Computed values

DFT-PBEsol run on chalcopyrite copper aluminum disulfide, (110) in-plane biaxial strain of +2%, no out-of-plane cell relaxation finished: median energy of the optical transitions = 5.848 eV, energy relative to the unstrained cell = 8.840 meV/atom, mean in-plane stress, positive in tension = 3.892 GPa
DFT-r2SCAN run on LaIn2BiSe4 (P2/m), (010) in-plane biaxial strain of +2.4%, no out-of-plane cell relaxation finished: median energy of the optical transitions = 3.146 eV, energy relative to the unstrained cell = 8.642 meV/atom, mean in-plane stress, positive in tension = 1.831 GPa
DFT-PBEsol run on Cd3Zn2S5 (I-4m2) finished: median energy of the optical transitions = 5.743 eV
rev-vdW-DF2 run on beta-lead(II) oxide, uniaxial strain ∥ [010]: +1% finished: median energy of the optical transitions = 4.660 eV, energy relative to the unstrained cell = 0.047 meV/atom, uniaxial stress, positive in tension = 0.313 GPa